DFT results

At the r2SCAN-L level, Y6TaO12 (R-3) shows a density of states within about 0.4 eV of the Fermi level of 0.598 states/eV per atom. At the rev-vdW-DF2 level, Ru substituting for Rh in ThCr2Si2-type BaRh2As2 (I4/mmm) (25% Ru) shows a density of states within about 0.4 eV of the Fermi level of 0.575 states/eV per atom. At the r2SCAN+D3(BJ) level, the (010) surface of monoclinic Ag₄SiSe₄ (Cm, monoclinic) (slab thickness = 8.8 Å) shows an ionization energy of 5.66 eV. According to r²SCAN, a neutral Ti vacancy (site 1 of 2) in BaTi4S8 (R-3m) (26-atom cell) has a density of states within about 0.4 eV of the Fermi level of 0.434 states/eV per atom. According to HSE, orthorhombic ordered Mg₀.₅Cd₀.₅S₀.₅Se₀.₅ (Pmn2₁, orthorhombic) has a lattice constant a of 4.178 Å, a lattice constant b of 7.284 Å, a lattice constant c of 6.760 Å, a density of 3.999 g/cm³, a mean distance to the nearest neighbour of 2.521 Å and a shortest distance between two atoms of 2.477 Å. According to MACE-MPA-0 (machine-learned potential), orthorhombic SrLa₅Au₆ (Cmmm, orthorhombic) has a shear modulus (Hill average) of 18.77 GPa, a Young's modulus (Hill average) of 50.79 GPa, a Poisson's ratio (Hill average) of 0.353, a longitudinal speed of sound in a polycrystal of 2.876 km/s, a transverse speed of sound in a polycrystal of 1.371 km/s and an elastic Debye temperature of 152.6 K. At the DFT-LDA level, the (110) surface of MoRu3Al2 (P4/mmm) (4.2 Å film) shows a density of states within about 0.2 eV of the Fermi level of 1.197 states/eV per atom. At the HISS level, the (100) surface of tetragonal CaRuSn (P4/nmm, tetragonal) (slab thickness = 6.8 Å) (remark: doubtful: it includes the strain energy of another functional's geometry) shows a surface energy of 1.36 J/m2.